Simulation summary

compound; space group; system; method; remark; result
SiO2/Si(111); -; "Si atom (bonded to 3 O at 1.62 to 1.63 Å and 1 Si at 2.38 Å; 1.3 Å from the defect's centre; 6.0 Å into the amorphous SiO2 from the interface) at an O vacancy (charge 0; 5.1 Å into the amorphous SiO2 from the interface) in a stack"; hybrid DFT (HSE06); one small model of the interface; q_Si (IAO, ground state) 1.39 e
gas-phase reaction H2O + cyclo[NHSiH2NHSiH2] → NH2SiH2NHSiH2OH; -; "second reactant: a molecular model of a silazane ring of two Si; surface modeled: silicon nitride"; transition-state theory with Eckart tunneling on ωB97M-V//ωB97X-D3(BJ); "not checked against measurements; a structure keeps a stray imaginary mode"; "common logarithm of the high-pressure limiting rate coefficient in cm³ molecule⁻¹ s⁻¹ at 100 °C -21.4; common logarithm of the high-pressure limiting rate coefficient in cm³ molecule⁻¹ s⁻¹ at 200 °C -19.8; common logarithm of the high-pressure limiting rate coefficient in cm³ molecule⁻¹ s⁻¹ at 300 °C -18.6; common logarithm of the high-pressure limiting rate coefficient in cm³ molecule⁻¹ s⁻¹ at 400 °C -17.8"
gas-phase reaction SbCl2(NEt2) → SbCl2 + NEt2; -; -; a collision-limit estimate on PBE0-D3(BJ); not checked against measurements; "common logarithm of an upper bound on the high-pressure-limit rate constant in s⁻¹ at 200 °C -5.2; common logarithm of an upper bound on the high-pressure-limit rate constant in s⁻¹ at 300 °C -0.9; common logarithm of an upper bound on the high-pressure-limit rate constant in s⁻¹ at 400 °C 2.1"
amorphous SiO2 surface bearing 4.1 OH per square nanometre; -; etch step (*O)3Si(OH) + H2O(g) → (*O)2Si(OH)2 + *OH (H2O breaking the Si-O back bond), at one SiO₄ unit with initial-state Si–O distances of 1.59, 1.61, 1.64 and 1.65 Å, lateral cell area 1.45 nm²; transition-state theory on HSE06-D3(BJ)//r2SCAN+rVV10; "r2SCAN+rVV10 missed its lab check on barriers; a higher saddle may lie on the way; one patch of a glass that a learned potential made; one site of one small amorphous model; the surface is metastable, as it has a lower form"; "log10 of the reaction rate per free site (s⁻¹) from the gas at 1 Torr and 250 °C -8.1; log10 of the reaction rate per free site (s⁻¹) from the gas at 1 Torr and 600 °C -4.2; log10 of the first-order rate constant in s⁻¹ for reaction of the adsorbed reactant at 25 °C -15.7; log10 of the first-order rate constant in s⁻¹ for reaction of the adsorbed reactant at 250 °C -3.6; log10 of the first-order rate constant in s⁻¹ for reaction of the adsorbed reactant at 600 °C 2.8"
C in place of one Ti atom 3.8 Å below the Si/Ti-terminated Ti5Si3(0001) surface; -; C relaxes off the site; rev-vdW-DF2; -; "z(C) − z(top atoms of clean surface) -4.40 Å; distance of C from the ideal lattice position 1.25 Å; distance between C and the closest Si atom 1.97 Å; distance between C and the closest Ti atom 2.07 Å; Bader effective charge of C -1.86 e; largest host-lattice atomic displacement u_max 0.30 Å"
gaseous SiF3(NCO); -; name: trifluoro(isocyanato)silane; ωB97X-D3(BJ); -; "distance from central Si to ligand F 1.571 Å; Si-N internuclear distance 1.673 Å; smallest fluorine–silicon–fluorine angle 108 deg; max. bond angle F-Si-F 109 deg; narrowest F–Si–N angle 109 deg; widest F–Si–N angle 111 deg"
amorphous InGaO_x (In/Ga = 1/5); -; O atom (bonded to 3 Ga at 1.88 to 1.95 Å) (the lower in coupling of 2 such), pristine, quenched model 2; r2SCAN with semicore states; "such values missed their lab check; a learned potential made the glass"; ¹⁷O NMR quadrupolar coupling parameter C_Q 4.28 MHz
gas-phase dissociation SnH2(NHMe2)⁺ → SnH(NHMe2) + H⁺; -; -; ωB97M-V//ωB97X-D3(BJ); not checked against measurements; 0 K dissociation energy 9.16 eV
AlIr; #221; randomly located oxygen interstitial defects (O_i), N_defects/N_sites = 6.1/100; DFT (PBEsol); "a cell changed shape, which a film might not allow; not fully relaxed"; "atomic RMSD from ideal lattice sites 0.20 Å; largest principal strain against the perfect crystal at equal volume (in any cell, uncertain by up to 2 points) 3.9 %; mean coordination number (CN) of an interstitial with Al atoms 2.1; mean coordination number (CN) of an interstitial with Ir atoms 2"
reaction Ni(dmap)2(g) + 3 SiH2Cl2(g) → NiSi2(s) + CH3N(CH3)CH2C(CH3)O(g) + CH3NCH2(g) + SiCl2(g) + 3/2 C2H2(g) + 5/2 H2(g) + 4 HCl(g) + H2O(g); -; dmap: 1-dimethylamino-2-propoxide; ωB97M(2) with measured sublimation enthalpies and rev-vdW-DF2's formation energy of the solid; the same calculation in ωB97M-V missed its lab check; change in enthalpy on reaction, ΔH, at 298 K 8.83 eV
rhombohedral FOY; #166; point defect S_O; r2SCAN with HSE06 band edges; "a charge may not be stable; the carriers may be the host's own; the host's gap may be too narrow; the carriers probably lie mostly on the host's atoms"; "triple acceptor level (-2/-3) above E_v 6.41 eV; triple acceptor level (-2/-3) below E_c 0.23 eV; transition level (-3/-4) above E_v 6.64 eV; transition level (-3/-4) below E_c 0.00 eV"
hydroxylated bixbyite In2O3(111) surface bearing 3.4 bridging OH/nm², after 3.4 OH/nm² were substituted by F; -; removal of one surface atom as InF3(g), periodic surface cell, 1.78 nm² in area; HSE06//r2SCAN+rVV10; "not checked against measurements; an upper bound"; removal energy at the easiest site found, with any ligands taken from the surface 6.40 eV
beta-N4Si3; -; Mg_Si–v_N pair, at the N site with 3 Si neighbors (average distance 1.73 Å), spin moment 0 μB in the +1 charge state and 1 μB in the 0 charge state; DD-r2SCAN; "one charge is never the lowest (negative U); such values missed their lab check"; "reorganisation energy λ for q = +1, starting at the q = 0 equilibrium geometry 1.80 eV; Huang-Rhys parameter for charge state +1, from the relaxed geometry of charge state 0 54; effective vibrational energy ħΩ of the charge +1 state along the +1/0 configuration coordinate 30 meV; reorganisation energy λ for q = 0, starting at the q = +1 equilibrium geometry 2.17 eV; Huang-Rhys parameter for charge state 0, from the relaxed geometry of charge state +1 51; effective vibrational energy ħΩ of the charge 0 state along the +1/0 configuration coordinate 40 meV"
BN; F-43m; Ge on B's site, charge +1, no free-carrier scattering, 1e20 defects/cm³, 300 K, relaxation-time approximation; HSE06 (partly with r2SCAN force constants) + T-matrix and Boltzmann transport; "the same calculation in r2SCAN missed its lab check on dopants that give free carriers; the defect's scattering is probably a little low; from a small supercell, whose images affect the defect strongly"; "ν at 50% cumulative κ_L 11 THz; phonon mean free path ℓ at which the normalised accumulated κ is 50% 100 nm"
gaseous Mo(C4H6)(CO)3; -; name: (butadiene)tricarbonylmolybdenum; ωB97X-D3(BJ); -; zero-point vibrational energy 3.086 eV
gas-phase reaction CH3NC(CH3)NCO → CH3NCCH2 + NHCO; -; -; ωB97M(2)//ωB97M-V; the same calculation in ωB97M-V missed its lab check on main-group barriers; activation enthalpy at 298 K (one step) 177.9 kJ/mol